DFT results

When rhombohedral RbScTe2(11-20) [R-3m, #166] (slab thickness = 4.3 Å) is calculated with HISS, the calculated E_g is 3.01 eV.